Computed values

formula; case; functional; net spin moment of the cell [μB]; largest spin moment on one atom [μB]
D019 Ni3In; vanadium substitutional on indium, 25% V; optB88-vdW; 0.001; 0.001